Simulation summary

| Formula | System | Functional | Remark | C_Q (e²qQ/h) of ¹¹⁵In [MHz] | Asymmetry η_Q of the quadrupole coupling tensor |
|---|---|---|---|---|---|
| amorphous InGaZnO4 | In atom (bonded to 6 O at 2.17 to 2.36 Å), defect-free, quenched sample 1 | r²SCAN | such values missed their lab check, which had only other elements; a learned potential made the glass; the sign means little, as η is near 1 | 103 | 0.91 |